Computed values

C$_{2}$SZr$_{3}$ (No. 194) / DFT (r2SCAN) / permittivity at 633 nm (ε1) -0.27 / permittivity at 633 nm (ε2) 15